Calculated properties

formula	system	method	remark	c-axis longitudinal speed of sound under open-circuit conditions [km s⁻¹]
wurtzite GaN with 25% Gd on the cation sublattice	no applied stress, one SQS realization with cell contents Ga36Gd12N48	DFT (PBEsol)	not checked against measurements	6.13
wurtzite GaN with 33.3% Gd on the cation sublattice	(0001) film, -1% biaxial strain, one Ga32Gd16N48 SQS	r2SCAN meta-GGA	not checked against measurements	5.93
wurtzite GaN with 8.33% Gd on the cation sublattice	(0001) film, -3% biaxial strain, one Ga44Gd4N48 SQS	DFT-LDA	not checked against measurements	7.66
wurtzite AlN with Mg on 8.33% of the cation sites and Ge on 8.33% of the cation sites	stress-free, one quasi-random Al40Mg4Ge4N48 cell	HSE06 hybrid DFT	-	10.47
wurtzite GaN with Be on 8.33% of the cation sites and Ti on 8.33% of the cation sites	stress-free, one quasi-random Ga40Be4Ti4N48 cell	r2SCAN+rVV10	not checked against measurements	8.07
wurtzite AlN with Zn on 16.7% of the cation sites and Ti on 16.7% of the cation sites	(0001) film at +3% biaxial strain, one quasi-random Al32Zn8Ti8N48 cell	r2SCAN meta-GGA	not checked against measurements	8.37
wurtzite ZnO with Li on 4.17% of the cation sites and Y on 4.17% of the cation sites	stress-free, one quasi-random Zn44Li2Y2O48 cell	DFT (PBEsol)	not checked against measurements	6.08
wurtzite GaN with 8.33% Sc on the cation sublattice	(0001) film, +1% biaxial strain, one Ga44Sc4N48 SQS	DFT (PBEsol)	not checked against measurements	7.52
zinc- and molybdenum-codoped wurtzite AlN, with 6.25% and 2.08% of cation sites occupied, respectively	no applied stress, one SQS realization with cell contents Al44Zn3MoN48	r2SCAN meta-GGA	-	10.31
zinc- and tantalum-codoped wurtzite AlN, with 16.7% and 8.33% of cation sites occupied, respectively	no applied stress, one SQS realization with cell contents Al36Zn8Ta4N48	DFT-LDA	-	8.57
wurtzite AlN with 33.3% La on the cation sublattice	(0001) film, +2% biaxial strain, one Al32La16N48 SQS	r2SCAN+rVV10	not checked against measurements	7.07
wurtzite AlN with 16.7% Cr on the cation sublattice	no applied stress, one SQS realization with cell contents Al40Cr8N48	r2SCAN+rVV10	the gap is narrow, which makes responses unsure	9.34